Calculated properties

At the r2SCAN+rVV10 level, I41/amd Sn(110) on Fddd TiGe2(111), fit 2 shows an interface separation energy of 1.39 J/m2, a shortest interatomic distance across the interface of 2.72 Å and a work function of Sn minus that of TiGe2 of 0.0111 eV.